DFT results

DySe, (001) film, ~12 Å thick | r2SCAN meta-GGA (remark: doubtful: the cells may be in different spin or electronic states, so their differences needn't come from the stated change) | work function: 2.21 eV
hexagonal Al5Ga (space group P-6m2), (11-20) facet, film 8.5 angstroms in thickness | HISS+SOC | work function: 4.07 eV
monoclinic Ru2V5 (space group C2/m), (100) facet, film 4.6 angstroms in thickness | optB88-vdW | work function: 4.29 eV
tetragonal AgZr4Hf (space group P4/mmm), (110) facet, film 4.4 angstroms in thickness | r2SCAN+rVV10 | work function: 3.96 eV
orthorhombic Au2RhNb2 (space group Immm), (001) facet, film 14.3 angstroms in thickness | HISS+SOC | work function: 5.03 eV
tetragonal Ni3Ir (space group P4/mmm), (110) facet, film 11.0 angstroms in thickness | HISS (remark: doubtful: the cells may be in different spin or electronic states, so their differences needn't come from the stated change) | work function: 4.69 eV
hexagonal GaPd2Ba (space group P63/mmc), (11-20) facet, film 8.8 angstroms in thickness | HSEsol | work function: 3.08 eV
hexagonal Zn3CuAu2Sc3 (space group P-62m), (10-10) facet, film 18.2 angstroms in thickness | r2SCAN meta-GGA | work function: 3.65 eV